DFT results

compound  space group  method  remark  result
orthorhombic Co3IrAl3Ga  Pmmm  PET-OMat-S (machine-learned potential)  -  isotropic shear modulus μ (Hill approximation) 89.95 GPa; Hill Young's modulus E_H 232.0 GPa; highest phonon frequency at q = 0 for the cell used in the calculation 393.9 cm-1; mixing enthalpy with respect to Pmmm Co3IrAl4 and Pmmm Co3IrGa4 -16.23 meV atom⁻¹; Poisson's ratio (Voigt–Reuss–Hill average) 0.289; longitudinal wave speed c_L in a polycrystal 5.882 km/s
hexagonal TaFeAs  P-62m  r²SCAN  doubtful: it relaxed to a cell whose proportions differ from the given one's by over 8%  atomic volume 14.4 A^3/atom